Calculated properties

At the RPBE on r2SCAN geometries level, In at an Ru site in a-Ru<sub>50</sub>Zr<sub>50</sub> (averaged over the different sites) (remark: not checked against measurements; a learned potential made the glass; sites were chosen for an easy hop of the host's atom) shows an energy barrier for hopping into an adjacent Ru vacancy of 0.73 eV.